First-principles data

According to DFT-HSE06, monoclinic CsRbAt2O6 [Pm, No. 6] has a calculated bandgap of 2.8 eV.
According to r2SCAN+rVV10 shifted to the HSE06 gap, Bi2F7 [P21/m] has a RI at 589 nm (almost normal to the bc plane) of 1.77, a refractive index n along [010] at λ = 589 nm of 1.82 and a refractive index at 589 nm at 7° to the c axis of 1.86.